{"formula": "CaMg5Sb4", "sg": "P-3m1", "xc": "r2SCAN+rVV10", "linear pressure coefficient of E_g [meV/GPa]": -10.0, "calculated band gap volume deformation potential [eV]": 0.46, "calculated rate of change of the minimum vertical gap with the natural logarithm of volume [eV]": -1.32, "K [GPa]": 45.9}
{"formula": "RbSnSe2S", "sg": "P-1", "xc": "r2SCAN+rVV10", "linear pressure coefficient of E_g [meV/GPa]": -115, "calculated band gap volume deformation potential [eV]": 1.72, "calculated rate of change of the minimum vertical gap with the natural logarithm of volume [eV]": 1.15, "K [GPa]": 15.0}
{"formula": "Ca2ZnBiSb", "sg": "Pmmn", "xc": "r2SCAN+rVV10", "linear pressure coefficient of E_g [meV/GPa]": -14.6, "calculated band gap volume deformation potential [eV]": 0.60, "calculated rate of change of the minimum vertical gap with the natural logarithm of volume [eV]": -0.04, "K [GPa]": 41.2}
{"formula": "tusionite (MnSn(BO3)2)", "xc": "r2SCAN+U", "linear pressure coefficient of E_g [meV/GPa]": -1.7, "calculated band gap volume deformation potential [eV]": 0.25, "calculated rate of change of the minimum vertical gap with the natural logarithm of volume [eV]": 0.25, "volume dependence of the magnetic moment, ∂ln m/∂ln V": 0.03, "K [GPa]": 146}
{"formula": "VWO4", "sg": "I41md", "xc": "r2SCAN+U", "linear pressure coefficient of E_g [meV/GPa]": -18.6, "calculated band gap volume deformation potential [eV]": 4.31, "calculated rate of change of the minimum vertical gap with the natural logarithm of volume [eV]": 4.31, "volume dependence of the magnetic moment, ∂ln m/∂ln V": 0.14, "K [GPa]": 232}
{"formula": "Sr3SeS2", "sg": "Immm", "xc": "r2SCAN+rVV10", "linear pressure coefficient of E_g [meV/GPa]": -40.4, "calculated band gap volume deformation potential [eV]": 2.08, "calculated rate of change of the minimum vertical gap with the natural logarithm of volume [eV]": 1.82, "K [GPa]": 51.5}
{"formula": "Ba3Sr3Sb2N2", "sg": "P63/mmc", "xc": "r2SCAN+rVV10", "linear pressure coefficient of E_g [meV/GPa]": -50.3, "calculated band gap volume deformation potential [eV]": 2.07, "calculated rate of change of the minimum vertical gap with the natural logarithm of volume [eV]": 2.07, "K [GPa]": 41.2}
{"formula": "Ba2Sr5B4S13", "sg": "C2/c", "xc": "r²SCAN", "linear pressure coefficient of E_g [meV/GPa]": -54.9, "calculated band gap volume deformation potential [eV]": 2.09, "calculated rate of change of the minimum vertical gap with the natural logarithm of volume [eV]": 1.97, "K [GPa]": 38.1}
{"formula": "alpha-CsPbI3", "xc": "r2SCAN+rVV10", "linear pressure coefficient of E_g [meV/GPa]": -196, "calculated band gap volume deformation potential [eV]": 3.62, "calculated rate of change of the minimum vertical gap with the natural logarithm of volume [eV]": 3.62, "K [GPa]": 18.5, "measured": "CsPbI3 (orthorhombic Pnma): bulk modulus 27.7 GPa (298 K, synchrotron XRD)"}
{"formula": "BiCuOS", "sg": "P4/nmm", "xc": "r²SCAN", "linear pressure coefficient of E_g [meV/GPa]": 45.9, "calculated band gap volume deformation potential [eV]": -4.30, "calculated rate of change of the minimum vertical gap with the natural logarithm of volume [eV]": -5.62, "K [GPa]": 93.5}
{"formula": "C10H8CoN2O6V2", "sg": "P-1", "xc": "r2SCAN+rVV10", "linear pressure coefficient of E_g [meV/GPa]": -28.6, "calculated band gap volume deformation potential [eV]": 0.58, "calculated rate of change of the minimum vertical gap with the natural logarithm of volume [eV]": 0.09, "volume dependence of the magnetic moment, ∂ln m/∂ln V": 0.01, "K [GPa]": 20.4}
{"formula": "Cs2AgNbSe4", "sg": "Fddd", "xc": "r2SCAN+rVV10", "linear pressure coefficient of E_g [meV/GPa]": 1.6, "calculated band gap volume deformation potential [eV]": -0.03, "calculated rate of change of the minimum vertical gap with the natural logarithm of volume [eV]": 0.02, "K [GPa]": 16.7}
{"formula": "C5H11Cl2N3", "sg": "P21", "xc": "r2SCAN+rVV10", "linear pressure coefficient of E_g [meV/GPa]": -72.3, "calculated band gap volume deformation potential [eV]": 1.12, "calculated rate of change of the minimum vertical gap with the natural logarithm of volume [eV]": 1.00, "K [GPa]": 15.4}
{"formula": "CrSn3(PO4)6", "sg": "R3", "xc": "r²SCAN", "linear pressure coefficient of E_g [meV/GPa]": 17.2, "calculated band gap volume deformation potential [eV]": -1.05, "calculated rate of change of the minimum vertical gap with the natural logarithm of volume [eV]": -0.92, "K [GPa]": 60.7}
{"formula": "GdCu2O4", "sg": "C2/c", "xc": "r²SCAN", "linear pressure coefficient of E_g [meV/GPa]": -4.6, "calculated band gap volume deformation potential [eV]": 0.77, "calculated rate of change of the minimum vertical gap with the natural logarithm of volume [eV]": 0.56, "volume dependence of the magnetic moment, ∂ln m/∂ln V": 0.04, "K [GPa]": 167}
{"formula": "Sb2S3", "sg": "C2/m", "xc": "r2SCAN+rVV10", "linear pressure coefficient of E_g [meV/GPa]": -177, "calculated band gap volume deformation potential [eV]": 2.79, "calculated rate of change of the minimum vertical gap with the natural logarithm of volume [eV]": 2.81, "K [GPa]": 15.8, "measured": "Sb2S3 (Pnma): pressure slope of the gap -70 meV/GPa, bulk modulus 26.9 GPa"}